First-principles data

- O5 Ta2 (Pmmn, #59), under uniaxial strain of -2.25% in the [010] direction, other dimensions fixed: r²SCAN mean electron mass 0.49 m_e